{"compound": "triclinic Pd2Au6Ga", "space_group": "P-1", "method": "r²SCAN", "permittivity at 633 nm (ε1)": -7.4, "permittivity at 633 nm (ε2)": 12}
{"compound": "tetragonal AgAuAl", "space_group": "I4mm", "method": "r²SCAN", "theoretical band gap [eV]": 0.0}
{"compound": "triclinic TlIrH2Cl8", "space_group": "P-1", "method": "r2SCAN+rVV10", "electron mass (at 5° from [110]) [m_e]": 1.5, "electron mass (at 5° from the normal to the ab plane) [m_e]": 3.8, "electron mass (at 4° from [1−10]) [m_e]": 13}
{"compound": "monoclinic Li3CoFeO5", "space_group": "C2/m", "method": "r2SCAN+U", "hole mass (along b) [m_e]": 8.4, "hole mass (at 6° from the normal to the ab plane) [m_e]": 8.8, "hole mass (at 6° from a) [m_e]": 26}